compound; symmetry; system; functional; net magnetization [μ_B/atom]
MnOsSi2; P21; at 3 GPa; r²SCAN; 0.56